Simulation summary

luzonite-type In0.25Ga0.75N, (110) slab by r2SCAN meta-GGA -> surface formation energy 1.79 J/m^2
AlC3Y3 (Pmma, orthorhombic) by r2SCAN+rVV10 -> B0 89 GPa